Calculated properties

Task: estimate the HSE06 hybrid DFT result for Tl₂(HF₂)F (Immm, orthorhombic).
Answer: computed least direct gap 4.43 eV